Task: estimate the DFT (PBEsol) result for the (100) facet of Ge1 Nb1 Ti1 (space group P4/nmm, tetragonal) (10.8 Å film).
Answer: calculated energy gap 0.00 eV